DFT results

formula; space group; system; functional; remark; formation energy [eV]
Al2Se2ClBr; Pmm2; neutral Se-on-Cl antisite, under -1.2% of biaxial strain in the (001) plane (on the ordered crystal's own axes), 24-atom cell, from the pure elements; PBE+D3(BJ); -; 2.06
trigonal As3In6PSb2; P3m1, no. 156; neutral antisite As on the In sublattice (As_In) (site 1 of 6), 36-atom supercell, elemental reference states; DFT (LDA); doubtful: it includes the strain energy of another functional's geometry; 0.45